Computed values

r2SCAN on HSE06 geometries run on magnesium monoxide (MgO) (Fm-3m), lithium-on-magnesium substitution complexed with an oxygen monovacancy (Li_Mg–V_O), charge 0, spin 1/2, about C4v symmetry, nucleus: Mg with 5 O at 2.04 to 2.12 Å, 3.12 Å from the atom with the most spin, mean of 4 alike (remark: the isotropic part lacks core polarization) finished: ²⁵Mg isotropic hyperfine coupling constant = -12.5 MHz, anisotropic ²⁵Mg hyperfine coupling constant b (A∥ = a + 2b) = -1.54 MHz